CaLa4Ag5 (P4/mmm) by DFT-HSE06 -> calculated band gap 0.00 eV
CaGa4O7 (C2/c), Pd incorporated on the Ga sublattice (site 1 of 2), with 12.5% palladium by r²SCAN+D3(BJ)-ATM -> net spin moment of the cell 1 μB, largest spin moment on one atom 0.510 μB
Sc2Ti3Mn3P4 (Pmm2) by DFT-r2SCAN (remark: doubtful) -> net moment 0.55 μB per atom
LaRhPdP2(100) slab (P4/nmm), 4.2 Å thick by DFT-r2SCAN -> work function 3.91 eV
TiMo3(010) slab (P2_1/m), 6.6 Å thick by vdW-DF2 (remark: doubtful: it includes the strain energy of another functional's geometry) -> surface energy 2.21 J/m²
ZnSe (P4_2/mnm), P incorporated on the Se sublattice, site fraction 1/16 by DFT-HSE06 -> calculated gap between filled and empty levels 0.000 eV
UOTe (P4/nmm), S incorporated on the O sublattice, site fraction 1/8 by DFT-PBEsol -> density of states within about 0.4 eV of the Fermi level 1.692 states/eV per atom, spin polarisation near the Fermi level 92.07 %, net spin moment of the cell 15.98 μB, largest spin moment on one atom 1.640 μB
BeZnGe2As4(100) slab (I-4), 11.0 Å thick by DFT-HSE06 -> mean distance to the nearest neighbour 2.339 Å, distance between the film's outermost nuclei 11.33 Å, shortest distance between two atoms 2.202 Å
YSc2InN (P2/m), W incorporated on the Sc sublattice, site fraction 1/12 by DFT-PBEsol -> substitution energy 2.70 eV
W4TeS7 (Pm) by r²SCAN+rVV10 -> density of states within about 0.4 eV of the Fermi level 0.227 states/eV per atom
LiMn3S4F2 (P-3m1), Sn incorporated on the Mn sublattice (next to 3 F and 3 S), site fraction 1/9 by rVV10 -> substitution energy 1.03 eV
Ti4IrRh (P4/mmm), (101) surface, 11.6 Å film by DFT-HSE06 (remark: doubtful: it includes the strain energy of another functional's geometry) -> surface energy 2.63 J/m²
LaMn2BSi2 (P4/mmm), Al incorporated on the Si sublattice, site fraction 1/8 by DFT-r2SCAN (remark: doubtful) -> substitution energy 0.21 eV
CaLa3Pt2 (Pmc2_1), neutral Ca-on-Pt antisite (next to 2 Ca and 5 La), periodic cell with 24 atoms by DFT-r2SCAN -> density of states within about 0.4 eV of the Fermi level 0.925 states/eV per atom
GeSi11 (P31m) by SOGGA11-X -> calculated widest gap near the Fermi level 2.605 eV, calculated gap between filled and empty levels 2.605 eV
PbSnSe2 (P-1), neutral Se vacancy defect (next to 4 Pb and 2 Sn), 32-atom supercell, elemental reference states by r²SCAN+SOC (remark: doubtful: it includes the strain energy of another functional's geometry) -> defect formation energy 2.13 eV
In4Ga2As3Sb3 (P1), neutral In vacancy defect (site 3 of 4), 36-atom supercell, elemental reference states by PET-MAD-S 1.6 (machine-learned potential) -> defect formation energy 3.10 eV
V6CuP (P3) by DFT-r2SCAN -> density 6.629 g/cm³, mean distance to the nearest neighbour 2.367 Å, lattice constant a 6.579 Å, lattice constant c 8.024 Å, mean distance from Cu to its 12 nearest neighbours 2.632 Å
CdAs2 (P41212) by DFT-r2SCAN -> calculated widest gap near the Fermi level 1.102 eV, calculated gap between filled and empty levels 1.102 eV [experimental value: CdAs2 (I4122): band gap = 1.0 eV (approximate value, crystalline)]
Cs2O8IBr (I-4m2) by MACE-MPA-0 (machine-learned potential) -> volume 23.5 Å³ per atom
Na2AgTl3S6 (C2/m) by DFT-PBEsol -> energy of formation -0.41 eV per atom
Na3MoCl6 (P-31c), neutral Cl vacancy defect, 40-atom supercell, elemental reference states by DFT-HSE06 (remark: doubtful: it includes the strain energy of another functional's geometry) -> defect formation energy 3.32 eV
FeCo3Pd3 (Imm2) by DFT-HSE06 -> density of states within about 0.2 eV of the Fermi level 0.311 states/eV per atom, spin polarisation near the Fermi level -30.64 %, largest spin moment on one atom 3.468 μB
HfVS2Se2 (C2/m), sheet, 2-layer slab by HISS -> calculated band gap 0.00 eV
CaMg8 (I4/mmm), Li incorporated on the Mg sublattice (next to 1 Ca and 11 Mg), site fraction 1/24 by DFT-PBEsol -> density of states within about 0.4 eV of the Fermi level 0.491 states/eV per atom
ScNbO4(110) slab (C2/m), 7.4 Å thick by HISS+SOC -> electron affinity 2.58 eV
TlAsTe2(11-20) slab (R3m), 4.2 Å thick by optB88-vdW -> electron affinity 3.76 eV
Rb4SbAsSn2H2 (Pm) by DFT-r2SCAN -> mean electron mass 0.21 electron masses
In2Al2P3Sb (R3m), Sn incorporated on the Sb sublattice, site fraction 1/4 by DFT-r2SCAN -> lattice constant a 4.088 Å, lattice constant c 41.31 Å, mean distance from the doped site to its 4 nearest neighbours 2.681 Å, change in volume per atom -0.407 %
TiPtSi (Pnma), neutral interstitial Li, periodic cell with 24 atoms by DFT-PBEsol (remark: doubtful) -> net spin moment of the cell 0.262 μB, largest spin moment on one atom 0.051 μB
CaZn2Bi2(11-20) slab (P-3m1), 9.1 Å thick by DFT-HSE06 -> ionization potential 4.04 eV
ScNi4Cu (F-43m), neutral Cu-on-Sc antisite, periodic cell with 24 atoms by DFT-PBEsol -> density of states within about 0.4 eV of the Fermi level 0.975 states/eV per atom